Calculated properties

At the transition-state theory on PBEsol with r2SCAN+rVV10's prefactor level, a single Ta adatom on Ru(0001) under 3% of biaxial tension (remark: not checked against measurements) shows a jump rate per path along the easiest diffusion direction at 25 °C of 8300 s⁻¹, a jump rate per path along the easiest diffusion direction at 100 °C of 400000 s⁻¹, a jump rate per path along the easiest diffusion direction at 250 °C of 3.4e+07 s⁻¹ and a jump rate per path along the easiest diffusion direction at 400 °C of 3.9e+08 s⁻¹.
According to transition-state theory on PBEsol with r2SCAN+rVV10's prefactor, Mn/Cu(111) (single adatom, 1.5% biaxial tensile strain) (remark: not checked against measurements; only a scale, as the barrier is under 3 kT) has a jump rate per path along the easiest diffusion direction at 25 °C of 4.6e+11 s⁻¹, a jump rate per path along the easiest diffusion direction at 100 °C of 5.9e+11 s⁻¹, a jump rate per path along the easiest diffusion direction at 250 °C of 7.8e+11 s⁻¹ and a jump rate per path along the easiest diffusion direction at 400 °C of 9.2e+11 s⁻¹.
At the transition-state theory on PBEsol with r2SCAN+rVV10's prefactor level, Cu/Ag(111) (single adatom, 1.5% biaxial tensile strain) (remark: not checked against measurements) shows a jump rate per path along the easiest diffusion direction at 25 °C of 6e+10 s⁻¹.